| Crystal | Space group | System | Functional | Remark | Result |
|---|---|---|---|---|---|
| gas-phase ligand-exchange reaction MoO2Cl2 + In(CH3)3 → MoO2(CH3)Cl + In(CH3)2Cl | - | - | ωB97X-D3(BJ) | - | Mo-C distance (new bond, first product) 2.09 Å; Mayer bond order of the new Mo-C bond in the first product 1.06; charge on Mo in the first product from Hirshfeld population analysis 0.89 e; d(In–Cl) of the new bond in the second product 2.36 Å; Mayer bond order of the new In-Cl bond in the second product 0.92; net charge on In in the second product from Hirshfeld population analysis 0.62 e |
| (0001)-oriented beta-Si3N4 with surface concentrations of 6.0 NH2/nm2 and 6.0 NH/nm2 | - | reaction B-N-H* + BCl3 → B-N-BCl2* + HCl (next cycle's ligand exchange; following N-H* + BCl3 → N-BCl2* + HCl and then N-BCl2* + NH3 → N-BCl(NH2)* + HCl and then N-BCl(NH2)* + NH3 → N-B(NH2)2* + HCl; the grafted B is bonded to one NH of the surface), lateral cell size 1.50 nm² | transition-state theory on HSE06-D3(BJ)//r²SCAN+rVV10 | r2SCAN+rVV10 missed its lab check on barriers; the products lie above the transition state | lg(k/s⁻¹) for passage over the barrier from the adsorbed state at 100 °C 9.4; lg(k/s⁻¹) for passage over the barrier from the adsorbed state at 200 °C 10.1; lg(k/s⁻¹) for passage over the barrier from the adsorbed state at 300 °C 10.6; lg(k/s⁻¹) for passage over the barrier from the adsorbed state at 400 °C 10.9 |
| cubic Y2O3 | Ia-3 | Ca on Y's site next to Ge on Y's site, charge +2, spin 1, on the Y site with 6 O at a mean 2.28 Å and the Y site with 6 O at a mean 2.28 Å, about C1 symmetry, nucleus: Ge with 4 O at 1.78 to 1.80 Å, part of the defect, 2.91 Å from the atom with the most spin | r²SCAN on HSE06 geometries | the isotropic part lacks core polarization | a_iso(⁷³Ge) 1.28 MHz; ⁷³Ge anisotropic hf coupling A_aniso (A∥ = A_iso + 2A_aniso) -0.03 MHz |
| amorphous In-Ga-O with In:Ga = 1:2 | - | O atom (bonded to 2 In and 1 Ga at 1.82 to 2.17 Å), non-defective cell, melt-quench realization 6 | r²SCAN with semicore states | such values missed their lab check; a learned potential made the glass; the sign means little, as η is near 1 | C_Q (e²qQ/h) of ¹⁷O 4.92 MHz |
| AlH(CH3)Cl adsorbed on Al/Cu-terminated η2-CuAl(001) (axes b < c < a) | - | - | rev-vdW-DF2 | - | shortest Al-Cu distance (adsorbate Al, surface Cu) 2.46 Å; shortest aluminum-aluminum bond from adsorbate to surface 2.71 Å; shortest Cl-Al distance (adsorbate Cl, surface Al) 2.38 Å; shortest H-Al distance (adsorbate H, surface Al) 1.72 Å; intramolecular Al–C bond length of the adsorbed species 1.96 Å; intramolecular C–H bond length of the adsorbed species 1.10 Å |
| O DB with three Hf back bonds near the amorphous HfO2/monolayer WS2 interface | - | 1.8 Å into the amorphous HfO2 from interface 1, total charge 0, reaction: O-H + H′2 → O-H′ + HH′ | RPBE | one path at one site in one model; an end point may not be fully relaxed; more than one step, with one saddle converged; not checked against measurements | TS energy vs. isolated neutral passivated site + H2(g) 1.51 eV |
| amorphous In-Ga-O with In:Ga = 1:1 | - | O atom (bonded to 2 In and 1 Ga; to 2 In and 2 Ga without the defect; 2.73 Å from the defect) at an O vacancy with one H 3.4 Å away (charge -1; as H on metal; the missing O was bonded to 3 In and 1 Ga; the metals nearest to the vacant site are In at 1.5 Å, In at 2.0 Å, Ga at 2.2 Å, In at 3.3 Å and Ga at 3.6 Å) | LAK on r²SCAN geometries | such values missed their lab check; a learned potential made the glass; metals trap two of the electrons, and in HSE06 such forms are almost never as stable as charge +1 | C_Q (e²qQ/h) of ¹⁷O 4.28 MHz |
| dissociation of adsorbed Ni(CH2CHCH2) into adsorbed Ni(CH2CHCH) and H on Ni/Si-terminated NiSi(010) (b < a < c setting) | - | - | rev-vdW-DF2 | - | dTS(C-H), breaking bond 1.79 Å; ν_imag of the transition state (magnitude, slab frozen) 787 cm⁻¹; net Bader charge of the adsorbate at the transition state -1.06 e; ZPVE correction to the forward barrier height -0.15 eV |
| hydroxylated α-cristobalite SiO2(101) with 4.9 single silanols per nm² | - | reaction O-Ni(acac)* + H2O → O-Ni(OH)* + Hacac (co-reactant's ligand exchange; following O-H* + Ni(acac)2 → O-Ni(acac)* + Hacac; the grafted Ni is bonded to one O and one OH of the surface), lateral cell area of 1.63 nm² | rev-vdW-DF2//r²SCAN+rVV10 | not checked against measurements | energy of adsorption before reaction, with negative values for bound states -0.65 eV; reaction energy from separated reactants to separated products 1.40 eV; energy of the separated products relative to the separated reactants, at the best site found 0.81 eV |
| fluorinated β-Ga2O3(010), with 11.6 F per nm² | - | ligand transfer F* + TiBr4 → Br* + TiFBr3, which hands Br to a top Ga atom (originally bonded to 3 F and 2 O), 1.37 nm² cell | HSE06-D3(BJ)//r²SCAN+rVV10 | not checked against measurements; the surface is metastable, as it has a lower form | energy of adsorption before the reaction step (negative if bound) -1.62 eV; reaction energy from the separated reactants to the separated products -0.87 eV; energy of reaction from the isolated reactants to the adsorbed products, without desorption -1.48 eV; ΔE_des of the gaseous product 0.61 eV |
| amorphous indium gallium zinc oxide with an atomic ratio of In:Ga:Zn = 1:2:1 | - | O atom (bonded to 1 In, 1 Ga and 1 Zn; 2.93 Å from the defect) at an O vacancy with one H 2.3 Å away (charge -1; as H on metal; the missing O was bonded to 1 In, 2 Ga and 1 Zn; the metals nearest to the vacant site are Ga at 1.6 Å, In at 1.7 Å, Ga at 2.5 Å, Zn at 2.6 Å and In at 3.7 Å) | LAK on r²SCAN geometries | such values missed their lab check; a learned potential made the glass; metals trap two of the electrons, and in HSE06 such forms are almost never as stable as charge +1 | C_Q (e²qQ/h) of ¹⁷O 3.79 MHz |
| indium cluster (n = 3) on a bare TaN(100) substrate in the distorted cubic phase | - | minimum-energy surface-parallel geometry | PBEsol | a soft, vacancy-free slab, unlike the real crystal | shortest In-In distance in the cluster 3.15 Å; nearest-neighbor distance to a surface N atom 2.37 Å; cluster net charge from Bader analysis 0.21 e; Σm_Hirshfeld over the cluster atoms (spin only) 0.0 Bohr magnetons; cluster/support interaction energy with the isolated cluster kept at its adsorbed geometry (positive for attraction) 5.11 eV |